Computed values

## Pd$_{4}$SiP in Fddd, substitutional germanium on the silicon site (Ge$_\text{Si}$), 1 of 4 replaced
BEEF-vdW results
energy of substitution: 0.46 eV

## ordered Mg$_{0.5}$Zn$_{0.5}$SiP$_{2}$ in I$\bar{4}$, substitutional indium on the magnesium site (In$_\text{Mg}$), 1 of 5 replaced
vdW-DF3-opt1 results
remark: doubtful: it includes the strain energy of another functional's geometry
energy of substitution: 1.75 eV